Compound; Space group; System; Method; Remark; Result
alpha-ZrI₂; -; self-trapped electron; r2SCAN+rVV10; no self-trapped carrier was found; trapping energy 0.00 eV
monoclinic Ag₅YSr₂S₆; No. 12; Sr_Y, optimal growth conditions for forming the defect; r2SCAN with HSE06 band edges; -; formation energy with Fermi level in mid gap -0.21 eV
orthorhombic BaF2; Pnma; Y on Ba's site, in the growth that favours it most; r2SCAN with HSE06 band edges; -; formation energy with Fermi level in mid gap -2.17 eV
trigonal GeSb₄Se₄; No. 164; -; r2SCAN+rVV10; -; "nearest neighbours (Sb–Se) 2.80 Å; nearest neighbours (Ge–Se) 2.82 Å; nearest neighbours (Sb–Sb) 2.85 Å"
monoclinic FeMnF₅; No. 15; (112̄) surface plane, 2 F termination above F, from the bulk band edges; HSE06; -; electron affinity 5.0 eV
tetragonal WCaO₄; -; Oᵢ; HSE06; further charges may be stable; "transition level above valence band (+1/0) 1.10 eV; transition level below conduction band (+1/0) 4.59 eV; transition level above valence band (0/-2) 3.08 eV; transition level below conduction band (0/-2) 2.61 eV"
monoclinic Mo₄ThRb₄O₁₆; No. 15; N_O, 8f site at (0.06, 0.44, 0.37), most favorable growth conditions for the defect; r2SCAN with HSE06 band edges; further charges may be stable; formation energy with Fermi level in mid gap 2.94 eV
normal spinel In₂MgS₄; -; v_Mg; r2SCAN with HSE06 band edges; further charges may be stable; "transition level above valence band (+4/+2) 0.81 eV; transition level below conduction band (+4/+2) 1.94 eV; transition level above valence band (+2/-2) 1.14 eV; transition level below conduction band (+2/-2) 1.61 eV"